Computed values

crystal & theory & mean energy of a set of vacancies [eV] \\
\hline
D022 TaNi₃ & r²SCAN & 1.86 \\